When the (11-20) surface of CsAcS2 (space group R-3m) (4.4 Å film) is calculated with HSE06, the ionisation energy is 5.00 eV.
We ran r²SCAN+D3(BJ) on an isolated sheet of ordered In₀.₅Ga₀.₅S (space group Cm) (layer number N = 1) (remark: doubtful) and found that its ionisation energy is 5.81 eV.
When a sheet of LaHBr2 (space group P63/mmc) (3 layers) is calculated with HSEsol, the ionisation energy is 7.77 eV.
When an isolated sheet of LiCrBr₄ (space group P2/m) (3L) is calculated with HISS, the ionisation energy is 7.86 eV.